Computed values

Zn2PtO4 (Imma) | the study of doping limits (r2SCAN, against HSE06's band edges) | lowest Fermi level attainable by p-type doping, referenced to the VBM 0.36 eV | n-type doping limit below the conduction band minimum 0.77 eV | min(n-type doping limit below CBM, p-type doping limit above VBM) 0.36 eV
Ca₄Ni₄CrO₂₈P₇ (P1, No. 1) | r2SCAN+U | E_form -2.53 eV/atom